First-principles data

An In atom (neighbours O at 2.04, 2.06, 2.11, 2.23 and 2.29 Å; nearest metal In at 3.19 Å; 2.81 Å from the defect) at interstitial H (charge 0; as H on metal; nearest metals In at 2.1 Å, In at 2.7 Å, In at 2.8 Å, Zn at 3.0 Å and In at 3.4 Å) in InGaZnO4 (amorphous, low density, 5.53 g/cm³) was studied in HSE06 on r2SCAN geometries (remark: a learned potential made the glass; this form is never the stable one in HSE06), where its atomic s spin population ρs in the PAW sphere equals -0.002 electrons, its p-orbital spin population in the atom's PAW sphere equals -0.001 electrons and its d component of the site-projected spin magnetisation (PAW sphere) equals 0.002 electrons.
An H atom (neighbours Zn at 1.69 Å (which has 4 O); nearest O at 2.30 and 2.34 Å) with the most spin in its sphere at interstitial H (charge 0; as H on metal; nearest metals Zn at 1.7 Å, Zn at 2.6 Å, Ga at 2.9 Å, Ga at 3.2 Å and Zn at 3.3 Å) in amorphous oxide with a metal composition of In:Ga:Zn = 1:2:1 was studied in HSE06 on r2SCAN geometries (remark: a learned potential made the glass; the structure isn't a minimum in HSE06; this form is never the stable one in HSE06), where its atomic s spin population ρs in the PAW sphere equals 0.264 electrons.
Within r2SCAN, a Ga atom (neighbours O at 1.90, 1.92, 1.94, 1.95 and 2.02 Å; H at 2.07 Å; nearest metal Ga at 2.90 Å; 2.07 Å from the defect) at interstitial H (charge 0; as H on metal; nearest metals Ga at 2.1 Å, Ga at 2.1 Å, Ga at 2.6 Å, Ga at 3.0 Å and Ga at 3.1 Å) in amorphous In-Ga oxide (In:Ga = 1:5) (remark: a learned potential made the glass; this form is never the stable one in HSE06) is found to have an atomic s spin population ρs in the PAW sphere of -0.007 electrons, a p-orbital spin population in the atom's PAW sphere of 0.000 electrons and a d component of the site-projected spin magnetisation (PAW sphere) of 0.013 electrons.
Within r2SCAN, an In atom (neighbours O at 2.06, 2.08, 2.14, 2.23, 2.30 and 2.32 Å; nearest metal Zn at 3.01 Å; 4.32 Å from the defect) at an O vacancy holding two H (charge +1; as two H on metals; the missing O was bonded to 4 Zn; nearest metals Zn at 1.8 Å, Zn at 2.1 Å, Zn at 2.5 Å, Zn at 2.8 Å and Ga at 3.4 Å) in amorphous oxide with a metal composition of In:Ga:Zn = 1:3:6 (remark: a learned potential made the glass; the structure isn't a minimum in HSE06; this form is never the stable one in HSE06) is found to have an atomic s spin population ρs in the PAW sphere of -0.003 electrons, a p-orbital spin population in the atom's PAW sphere of -0.001 electrons and a d component of the site-projected spin magnetisation (PAW sphere) of 0.003 electrons.
Within r2SCAN, an O atom (neighbours Ga at 1.81 Å (which has 4 O), Zn at 1.88 Å (4 O), Ga at 1.88 Å (3 O); 2.51 Å from the defect) at an O vacancy holding one H (charge 0; as H on metal; the missing O was bonded to 2 Ga and 2 Zn; nearest metals Ga at 1.9 Å, Zn at 2.1 Å, Ga at 2.1 Å, Zn at 3.2 Å and Ga at 3.2 Å) in amorphous GaZnO_x (Ga/Zn = 2/1) (remark: a learned potential made the glass; this form is never the stable one in HSE06) is found to have an atomic s spin population ρs in the PAW sphere of 0.002 electrons and a p-orbital spin population in the atom's PAW sphere of 0.033 electrons.
Within HSE06 on r2SCAN geometries, an In atom (neighbours O at 2.02, 2.06, 2.07 and 2.21 Å; nearest metal Zn at 3.22 Å; 4.46 Å from the defect) at an O vacancy (charge +1; the missing O was bonded to 1 In and 3 Zn; nearest metals In at 2.2 Å, Zn at 2.2 Å, Zn at 2.3 Å, Zn at 2.5 Å and Zn at 3.7 Å) in amorphous oxide with a metal composition of In:Ga:Zn = 2:1:2 (remark: a learned potential made the glass; it may ionize in a larger cell; this form is never the stable one in HSE06) is found to have an atomic s spin population ρs in the PAW sphere of 0.003 electrons, a p-orbital spin population in the atom's PAW sphere of 0.001 electrons and a d component of the site-projected spin magnetisation (PAW sphere) of 0.001 electrons.
A Ga atom (neighbours O at 1.83, 1.83 and 1.85 Å; nearest metal Zn at 2.88 Å; 1.82 Å from the defect) with the most spin in its sphere at an O vacancy (charge +1; the missing O was bonded to 1 In and 2 Ga; nearest metals Ga at 1.8 Å, Ga at 1.8 Å, In at 2.3 Å, Zn at 3.1 Å and Ga at 3.4 Å) in amorphous oxide with a metal composition of In:Ga:Zn = 1:1:2 was studied in LAK on r2SCAN geometries (remark: a learned potential made the glass; this form is never the stable one in HSE06), where its atomic s spin population ρs in the PAW sphere equals 0.045 electrons, its p-orbital spin population in the atom's PAW sphere equals 0.065 electrons and its d component of the site-projected spin magnetisation (PAW sphere) equals 0.012 electrons.
Within HSE06 on r2SCAN geometries, a Ga atom (neighbours O at 1.81, 1.85, 1.86 and 1.87 Å; nearest metal Zn at 2.75 Å; 4.11 Å from the defect) at an O vacancy (charge +1; the missing O was bonded to 1 Ga and 3 Zn; nearest metals Ga at 1.6 Å, Zn at 2.0 Å, Zn at 2.2 Å, Zn at 2.3 Å and Zn at 3.2 Å) in amorphous GaZnO_x (Ga/Zn = 1/2) (remark: a learned potential made the glass; this form is never the stable one in HSE06) is found to have an atomic s spin population ρs in the PAW sphere of 0.002 electrons, a p-orbital spin population in the atom's PAW sphere of 0.003 electrons and a d component of the site-projected spin magnetisation (PAW sphere) of 0.001 electrons.